Compound & Case & Method & Remark & Initial-state O 1s core-level binding energy shift relative to the O average in the defect-free film [eV] & Initial-state chemical shift of the O 1s XPS binding energy from the same atom's defect-free value [eV] \\
\hline
amorphous In-Zn mixed oxide with a molar In-to-Zn ratio of 5:1 & O atom (bonded to 2 In and 1 Zn; 2.96 Å from the defect) at interstitial H (charge -1; as H on metal; nearest metals In at 1.8 Å, Zn at 1.9 Å, In at 2.8 Å, Zn at 2.9 Å and In at 2.9 Å) & r²SCAN & not checked against measurements; a learned potential made the glass; usually not the lowest form at this charge; without the cell's charged background, about 0.2 eV higher per unit of positive charge; with the core hole its sign may differ & -0.54 & -0.27 \\
amorphous In-Ga oxide (In:Ga = 1:2) & O atom (bonded to 3 Ga; 2.90 Å from the defect) at an O vacancy holding one H (charge -1; as H on metal; the missing O was bonded to 1 In and 2 Ga; nearest metals Ga at 1.8 Å, In at 2.1 Å, Ga at 2.4 Å, In at 3.0 Å and Ga at 3.6 Å) & r²SCAN & not checked against measurements; a learned potential made the glass; it may ionize in a larger cell; metals trap two of the electrons, and in HSE06 such forms are almost never as stable as charge +1; without the cell's charged background, about 0.2 eV higher per unit of positive charge; with the core hole its sign may differ & -0.19 & -0.25 \\